Crystal; Space group; Case; Method; Remark; Substitution energy E_sub [eV]
orthorhombic Ca2Ni3RhSb4; C222, #21; palladium substitutional on nickel (4-fold site), 1 of 9 replaced; GGA-PBEsol; -; -0.75
trigonal Hg2Te3Zn; P3m1, #156; antimony substitutional on mercury (site 1 of 2), 1 of 8 replaced; r2SCAN+rVV10; doubtful; 1.74
cubic Ag3NbS4; P-43m, #215; cadmium substitutional on silver, 1 of 12 replaced; HSE; -; 0.47
monoclinic La2O5Si; -; boron substitutional on silicon, 1 of 4 replaced; HSE; -; 3.97
ZrSnS3Se; P3m1; Sb substituting for Sn (site 1 of 2), 1 in 6; optB88-vdW; doubtful: it includes the strain energy of another functional's geometry; 0.95
orthorhombic MgO10V4; Amm2, #38; tungsten substitutional on vanadium (9-fold site), 1 of 12 replaced; r²SCAN; doubtful; 1.60
hexagonal Sc5Sn3; P6_3/mcm, #193; germanium substitutional on tin, 1 of 12 replaced; LDA; doubtful: it includes the strain energy of another functional's geometry; -0.26
trigonal NTa2; P-31m, #162; silver substitutional on tantalum, 1 of 18 replaced; r²SCAN; -; 3.37
monoclinic B2Cu2SSe3; C2, #5; silver substitutional on copper, 1 of 8 replaced; r²SCAN; -; 0.68
trigonal Sb2VZr6; P31m, #157; indium substitutional on antimony, 1 of 6 replaced; MS-PBEl; doubtful: it includes the strain energy of another functional's geometry; 1.37
rhombohedral B6C; R-3m, #166; gallium substitutional on carbon, 1 of 8 replaced; HSE; doubtful: it includes the strain energy of another functional's geometry; 0.85
D024 TiPt3; P63/mmc; Na substituting for Ti (site 2 of 2), 1 in 8; GGA-PBEsol; -; 2.65
hexagonal As3Cs2Mo3; P-6m2, #187; germanium substitutional on arsenic (site 2 of 2), 1 of 12 replaced; BEEF-vdW; doubtful: it includes the strain energy of another functional's geometry; 1.07
orthorhombic CoIN2O2; Pnma, #62; sulfur substitutional on nitrogen (site 1 of 2), 1 of 16 replaced; GAM; doubtful: it includes the strain energy of another functional's geometry; 0.04
RbK2TlCl4; P2/m; Se substituting for Cl (next to 3 K, 1 Rb and 2 Tl), 1 in 16; HSE; -; 2.92
tetragonal CMgScZr2; P4/mmm, #123; silicon substitutional on carbon, 1 of 6 replaced; MACE-MPA-0 (machine-learned potential); -; 1.76
LiInSi2O6; C2/c; Sb substituting for Si, 1 in 8; PET-OMat-S (machine-learned potential); -; 6.12
orthorhombic CdMg3O6Zn2; Pmm2, #25; mercury substitutional on zinc (site 1 of 2), 1 of 8 replaced; r²SCAN; -; 2.94
A15 Mo3Si; Pm-3n, #223; nickel substitutional on molybdenum, 1 of 24 replaced; GGA-PBEsol; -; 1.23
cubic Cr2Ti; Fd-3m, #227; sodium substitutional on chromium, 1 of 16 replaced; r2SCAN+rVV10; -; 5.41
V6Cr7; R-3m; Mo substituting for V (15-fold site), 1 in 24; r²SCAN; -; -0.04
MgZr4InC2; P-6m2; Zn substituting for In, 1 in 4; GGA-PBEsol; -; 0.98
triclinic As2Ga4In3Sb5; P1, #1; sulfur substitutional on arsenic (next to 3 Ga and 1 In), 1 of 4 replaced; N12; doubtful; 0.07
monoclinic Ge4Si5Sn3; Cm, #8; antimony substitutional on tin (next to 2 Ge, 1 Si and 1 Sn), 1 of 6 replaced; SCAN; doubtful: it includes the strain energy of another functional's geometry; 0.58
In8Te3Se4S; P3m1; P substituting for Se (site 3 of 4), 1 in 12; LDA; doubtful: it includes the strain energy of another functional's geometry; 1.50
hexagonal Ir3Ru3W2; P-6m2, #187; hafnium substitutional on tungsten (site 1 of 2), 1 of 6 replaced; GGA-PBEsol; -; -0.56
rhombohedral Al6CuLa2Si4; R-3m, #166; strontium substitutional on lanthanum, 1 of 8 replaced; HSE; -; 0.80
monoclinic GeSe2; C2/m, #12; bismuth substitutional on selenium, 1 of 24 replaced; PET-OMat-S+D3(BJ) (machine-learned potential); -; 0.93
CaTi2O4-type Al2MgO4; -; nickel substitutional on aluminum, 1 of 20 replaced; GGA-PBEsol; -; 5.92
cubic AuSbSn; P2_13, #198; selenium substitutional on antimony, 1 of 8 replaced; r²SCAN; -; -0.36
sphalerite (SZn); -; titanium substitutional on zinc, 1 of 16 replaced; r²SCAN; -; 0.05
SnS2; Fd-3m; Te substituting for S, 1 in 32; r2SCAN+D3(BJ)-ATM+SOC; -; 0.97